Calculations on ZB AlN containing 8.33% lithium and 16.7% silicon (cation basis) (stress-free, one quasi-random Al36Si8Li4N48 cell) with r2SCAN+rVV10 yield an effective coordination number (ECN) of Al of 3.9, a mean interatomic distance from Al to its bonded neighbors of 1.880 angstrom, an effective coordination number (ECN) of Li of 3.8, a mean interatomic distance from Li to its bonded neighbors of 1.996 angstrom, an effective coordination number (ECN) of Si of 3.8 and a mean interatomic distance from Si to its bonded neighbors of 1.763 angstrom.
With r2SCAN+rVV10, we obtain for zinc and silicon co-doped AlN, hexagonal BN-like polymorph with planarity enforced, 16.7% and 16.7% of cation sites respectively (clamped to the wurtzite phase's (0001) plane at +1% biaxial strain, one quasi-random Al32Zn8Si8N48 cell) an effective coordination number (ECN) of Al of 3.5, a mean interatomic distance from Al to its bonded neighbors of 1.839 angstrom, an effective coordination number (ECN) of Zn of 3.6, a mean interatomic distance from Zn to its bonded neighbors of 1.941 angstrom, an effective coordination number (ECN) of Si of 3.4 and a mean interatomic distance from Si to its bonded neighbors of 1.725 angstrom.
Calculations on non-polar orthorhombic HfO2 (space group Pbcn) co-doped with 9.38 cat.% Al and 9.38 cat.% V (stress-free, one quasi-random Hf26Al3V3O64 cell) with r2SCAN+rVV10 yield an effective coordination number (ECN) of Al of 5.3, a mean interatomic distance from Al to its bonded neighbors of 1.920 angstrom, an effective coordination number (ECN) of Hf of 5.7, a mean interatomic distance from Hf to its bonded neighbors of 2.070 angstrom, an effective coordination number (ECN) of V of 4.6 and a mean interatomic distance from V to its bonded neighbors of 1.827 angstrom.
With r2SCAN+rVV10, we obtain for magnesium and molybdenum co-doped AlN, hexagonal BN-like polymorph with planarity enforced, 6.25% and 2.08% of cation sites respectively (stress-free, one quasi-random Al44Mg3MoN48 cell) an effective coordination number (ECN) of Al of 4.6, a mean interatomic distance from Al to its bonded neighbors of 1.946 angstrom, an effective coordination number (ECN) of Mg of 4.8, a mean interatomic distance from Mg to its bonded neighbors of 2.062 angstrom, an effective coordination number (ECN) of Mo of 4.6 and a mean interatomic distance from Mo to its bonded neighbors of 1.929 angstrom.
With r2SCAN+rVV10, we obtain for zinc blende AlN with Zn on 25% of the cation sites and Ge on 25% of the cation sites (stress-free, one quasi-random Al24Zn12Ge12N48 cell) an effective coordination number (ECN) of Al of 3.9, a mean interatomic distance from Al to its bonded neighbors of 1.885 angstrom, an effective coordination number (ECN) of Ge of 3.9, a mean interatomic distance from Ge to its bonded neighbors of 1.872 angstrom, an effective coordination number (ECN) of Zn of 3.9 and a mean interatomic distance from Zn to its bonded neighbors of 2.008 angstrom.
Calculations on zinc blende AlN with P on 2.08% of the anion sites (stress-free, Al48PN47 cell) with r2SCAN+rVV10 yield an effective coordination number (ECN) of Al of 4.0, a mean interatomic distance from Al to its bonded neighbors of 1.897 angstrom, an effective coordination number (ECN) of N of 4.0, a mean interatomic distance from N to its bonded neighbors of 1.895 angstrom, an effective coordination number (ECN) of P of 4.0 and a mean interatomic distance from P to its bonded neighbors of 2.189 angstrom.